cadmium sulfide (CdS) in P6₃mc, wurtzite, uniaxial tension along [0001], all other stress components relaxed; r2SCAN meta-GGA; length of the most stretched Cd–S bond at 20% tensile strain: 3.056 Å